Calculated properties

fluorinated rutile SnO2(110), with 9.3 F per nm², reaction Sn(hfac)2* + 2 F* → Sn vacancy + SnF2(hfac)2(g) at a top Sn atom (originally bonded to 5 O and 1 F), 1.29 nm² cell by rev-vdW-DF2//r2SCAN+rVV10 (remark: not checked against measurements; a state may be metastable; crowded by its periodic images; sensitive to the slab's thickness) -> etch product desorption energy 2.24 eV
CH3CH2C_ads → CH3CHC_ads + H_ads on silicon-terminated NiSi2(111) by RPBE//rev-vdW-DF2 -> barrier height from the adsorbed reactant to the transition state 0.89 eV
amorphous InGaZnO4 capped with amorphous HfO2, model's 4 O atoms bonded to two Hf and one Zn in the amorphous HfO2 in a stack by PBEsol on HSE06 geometries (remark: atoms' shifts narrowly missed their lab check; one small model of the interface; the band offset between the layers probably has the wrong sign) -> mean O 1s chemical shift (initial state) from the average binding energy in the bulk-like region of the amorphous InGaZnO4 -0.70 eV, lower end of the range of initial-state O 1s binding energy shifts from the average line inside the amorphous InGaZnO4 -0.94 eV, highest initial-state O 1s CLS from the average line in the interior of the amorphous InGaZnO4 -0.42 eV
F on O's site in amorphous InGaZnO4 of low density (5.53 g/cm³), at an O site originally bonded to Ga at 1.86 Å, Zn at 1.94 Å, In at 2.32 Å, In at 2.40 Å by HSE06 (relaxed in HSE06) (remark: a learned potential made the glass; not checked against measurements; one site in one model) -> (−1/+1) CTL below the CBM -0.48 eV